## NiSi2(111) [Fm-3m] grown on Ba2MgWO6(111) [Fm-3m]
r2SCAN+rVV10 results
shortest distance across: 1.70 Å
interface dipole: 3.31 eV

## Ti2InN(0001) [P63/mmc] grown on Au2O3(010) [Fdd2]
r2SCAN+rVV10 results
remark: this method failed a lab check: work of separation
work of separation: 9.88 J/m²

## ScNi2 contact on AlAs(001)
r2SCAN with HSE06 band edges results
remark: this method failed its lab check
electron barrier: 0.65 eV
hole barrier: 1.34 eV

## MoSi2 on Ga2AsP(001)
r2SCAN with HSE06 band edges results
remark: this method failed a lab check: a barrier's change between two contacts on one III–V crystal; this method failed a lab check: a barrier's change between two nitrides or other such compounds on Si or Ge
electron barrier: 1.13 eV
hole barrier: 0.67 eV

## film of PtGe(101) [Pnma] on Ca3PN(110) [Pm-3m]
r2SCAN+rVV10 with HSE06 band edges results
remark: this method failed a lab check: a barrier's change between two metals on one substrate
electron barrier: 1.43 eV
hole barrier: 0.18 eV

## Tl(0001)/ZrSiO4(100) interface
r2SCAN+rVV10 results
remark: this method failed a lab check: a work of adhesion's change between two substrates
work of separation: 0.49 J/m²
work of adhesion (at most twice the metal's surface energy): 0.49 J/m²
contact angle: 87 degrees

## Bi(0001)/NiGe(011) interface
r2SCAN+rVV10 results
work of separation: 1.01 J/m²
work of adhesion (at most twice the metal's surface energy): 0.62 J/m²
contact angle: 0 degrees
spacing: 1.56 Å

## Cu(001) on SnO2(110) (rutile structure)
r2SCAN+rVV10 results
spacing: 1.48 Å

## P6/mmm HfB2(10-11) on P4/nmm AgLaOS(001)
r2SCAN+rVV10 results
shortest distance across: 2.23 Å
interface dipole: -0.63 eV

## NbAs(101) [I41md] grown on LuPO4(100) [I41/amd]
r2SCAN+rVV10 results
shortest distance across: 2.23 Å
interface dipole: 0.28 eV

## Ir(111) on HfSiO4(100) (zircon structure)
r2SCAN+rVV10 results
remark: this method failed a lab check: a work of adhesion's change between two substrates
work of separation: 1.08 J/m²
work of adhesion (at most twice the metal's surface energy): 1.08 J/m²
contact angle: 129 degrees

## AuCu3 on diamond(001)
r²SCAN results
interface energy: 3.76 J/m²

## Cd(10-10)/α-In2Se3 monolayer (tetrahedral In down) junction
r2SCAN+rVV10 with HSE06 band edges results
remark: this method failed a lab check: a barrier's change between two contacts, against spectra
electron barrier: 0.162 eV
hole barrier: 1.376 eV

## a-Al0.5In0.5O1.09N0.27 on GaN
r2SCAN with hybrid band edges results
remark: a learned potential made the glass; this method failed a lab check: barrier for electrons
electron barrier: -0.757 eV

## NbPt2 contact on SiGe(001)
r2SCAN with HSE06 band edges results
remark: this method failed its lab check
electron barrier: 0.72 eV
hole barrier: 0.32 eV

## CuAl2 contact on 6H-SiC(000-1)
r²SCAN results
interface energy: 1.46 J/m²

## Cu2HgSiTe4(001) [I-42m] grown on CdZnTe2(001) [P-4m2] [zincblende (100)]
r2SCAN+rVV10 results
work of separation: 0.81 J/m²
shortest distance across: 2.57 Å
interface dipole: -0.53 eV

## Zn impurity on the Ga site at the Pt(001)/GaAs(001) interface, 1.56·10¹⁴ at./cm²
r²SCAN results
remark: the reference site may not be converged; an idealized interface; this method failed its lab check on Si and Ge
segregation energy (from the interior of GaAs): -0.46 eV

## Ti2AlC contact on Si(111)
r²SCAN results
interface energy: -0.11 J/m²

## (11-21)-oriented Er3Si5 contact on (001)-oriented silicon, with selenium substituted for silicon at the interface, 1.69·10¹⁴ at./cm²
HSE06 results
remark: another sort of site lies lower; a coarse k-mesh; a lone dopant may differ; an idealized interface; the same calculation in r2SCAN failed its lab check
shift of the electron barrier (doped less clean): -0.33 eV

## Ta2B(001) [I4/mcm] grown on OsP2(101) [Pnnm]
r2SCAN+rVV10 results
remark: this method failed a lab check: work of separation
work of separation: 5.58 J/m²

## P-3m1 PtSe2(0001) on Cmcm BaPd(010)
r2SCAN+rVV10 results
work of separation: 0.99 J/m²
shortest distance across: 3.17 Å
contact potential: 2.81 eV

## Hf on Ge(110)
r2SCAN with HSE06 band edges results
electron barrier: 0.47 eV
hole barrier: 0.18 eV
expt.: Hf on Ge: Schottky barrier for electrons = 0.64 eV (300 K, n-type, highest reported value)

## ZrGe2 contact on Ge(001)
r²SCAN results
interface energy: 1.04 J/m²